Simulation summary

PBEsol predicts that Mg5S3SeTe (R3m) has a minimum optical phonon frequency ω_min at the Γ point (imaginary modes negative) of 28.30 cm⁻¹.
PBEsol predicts that HfIr2Sc (I4/mmm) has a minimum optical phonon frequency ω_min at the Γ point (imaginary modes negative) of 117.0 cm⁻¹, a ρph(300 K) in the ab plane of 21.86 uOhm cm, a c-axis ρe-ph at 300 K of 6.141 uOhm cm, an electron-phonon coupling constant λ of 0.284 and an electronic MFP λe (T = 300 K) of 14.02 nm.
r2SCAN+rVV10 predicts that S3TeZr2 (P3m1) (biaxially strained by -0.5% in the (0001) plane) has a minimum optical phonon frequency ω_min at the Γ point (imaginary modes negative) of 26.44 cm⁻¹.
Measurements on O2Zr (cubic, Fm-3m) at ambient pressure find a thermal conductivity of 2 W/(m K) (ceramic). Measurements on O2Zr (fluorite, Fm-3m) at ambient pressure find a thermal conductivity of 2.1 W/(m K). Measurements on O2Zr (phase not stated) at ambient pressure find a thermal conductivity of 1.97 W/(m K). r2SCAN gives rutile-type O2Zr (pressurized to 6 GPa) a minimum optical phonon frequency ω_min at the Γ point (imaginary modes negative) of 85.16 cm⁻¹, an average lattice thermal conductivity at 300 K of 20.40 W/m·K, a lattice thermal conductivity perpendicular to the c axis at 300 K of 18.29 W/m·K, a κL along the c axis at 300 K of 24.63 W/m·K and a Tr(κL)/3 at 300 K with zero isotopic mass variance of 20.70 W/m·K.
r2SCAN gives InAl2GaN2Sb2 (Pm) a minimum optical phonon frequency ω_min at the Γ point (imaginary modes negative) of 56.02 cm⁻¹.
MACE-MPA-0 (machine-learned potential) gives GeSiSn3 (R3m) a minimum optical phonon frequency ω_min at the Γ point (imaginary modes negative) of 23.10 cm⁻¹.
LDA gives CrF6 (R-3) (pressurized to 1 GPa) a minimum optical phonon frequency ω_min at the Γ point (imaginary modes negative) of 113.3 cm⁻¹.
r2SCAN predicts that AlCuRu (Cmcm) has a minimum optical phonon frequency ω_min at the Γ point (imaginary modes negative) of -34.01 cm⁻¹.
PBEsol gives As2GaIn (Cm) (biaxially strained by +1.5% in the (001) plane) a minimum optical phonon frequency ω_min at the Γ point (imaginary modes negative) of 41.02 cm⁻¹.
r2SCAN predicts that AlGa3N2P2 (P3m1) (at the lattice parameters of AlGa3N2As2) (remark: doubtful: differences from other cells or methods may come from unequal k-meshes, smearings or other settings) has a minimum optical phonon frequency ω_min at the Γ point (imaginary modes negative) of 80.00 cm⁻¹.
EAM (force field) predicts that Ta5W (P-3m1) (at 4 GPa) has a minimum optical phonon frequency ω_min at the Γ point (imaginary modes negative) of 94.95 cm⁻¹.
Stillinger-Weber (force field) gives Cd4S2Se3Zn (R3m) (biaxially strained by +2% in the (0001) plane) a minimum optical phonon frequency ω_min at the Γ point (imaginary modes negative) of 43.53 cm⁻¹.